Calculated properties

Compound & Symmetry & System & Theory & Lowest optical-branch frequency at the BZ center (negative for an imaginary mode) [cm-1] \\
\hline
C10H12N2O8S2 & P-1 & at 0.5 GPa & r2SCAN+D3(BJ) & 58.49 \\